Within r²SCAN, MgZnSeTe (Cc) is found to have a polycrystalline transverse sound velocity of 2.127 km s⁻¹ and a Debye temperature derived from elastic moduli of 234.6 K.
CuAgAl2S2Se2 (P1) was studied in GGA-PBEsol, where its polycrystalline transverse sound velocity equals 2.399 km s⁻¹ and its Debye temperature derived from elastic moduli equals 291.4 K.
Within PET-OMAD-S (machine-learned potential), Mg4PtAu3Sb4 (P-43m) is found to have a polycrystalline transverse sound velocity of 1.897 km s⁻¹ and a Debye temperature derived from elastic moduli of 226.4 K.
NbCu (P4/mmm) was studied in GGA-PBEsol, where its polycrystalline transverse sound velocity equals 2.595 km s⁻¹ and its Debye temperature derived from elastic moduli equals 356.4 K.
Within GGA-PBEsol, ordered Sr0.5Ca0.5O2 (C2) is found to have a polycrystalline transverse sound velocity of 3.190 km s⁻¹ and a Debye temperature derived from elastic moduli of 443.7 K.
Cs3La2ScS6 (Cm) was studied in HSE06, where its polycrystalline transverse sound velocity equals 2.223 km s⁻¹ and its Debye temperature derived from elastic moduli equals 236.2 K.
Within GGA-PBEsol, InGa2NAs2 (Cm) is found to have a polycrystalline transverse sound velocity of 2.651 km s⁻¹ and a Debye temperature derived from elastic moduli of 325.4 K.
Within GGA-PBEsol, NaCa2TaO5 (Immm) is found to have a polycrystalline transverse sound velocity of 3.174 km s⁻¹ and a Debye temperature derived from elastic moduli of 440.0 K.
Within MACE-MPA-0 (machine-learned potential), Al2Ga2GeSb2Te (C2) is found to have a polycrystalline transverse sound velocity of 2.266 km s⁻¹ and a Debye temperature derived from elastic moduli of 246.2 K.
SrCuAgGeS3Se (P1) was studied in GGA-PBEsol, where its polycrystalline transverse sound velocity equals 1.986 km s⁻¹, its Debye temperature derived from elastic moduli equals 239.6 K and its hole effective mass (harmonic mean over directions) equals 2.674 m₀.
Within GGA-PBEsol, ordered AlAs0.5Sb0.5 (R3m) is found to have a polycrystalline transverse sound velocity of 2.882 km s⁻¹ and a Debye temperature derived from elastic moduli of 322.5 K.
K3RbMg4Bi4 (I4mm) was studied in GGA-PBEsol, where its polycrystalline transverse sound velocity equals 1.667 km s⁻¹ and its Debye temperature derived from elastic moduli equals 170.6 K.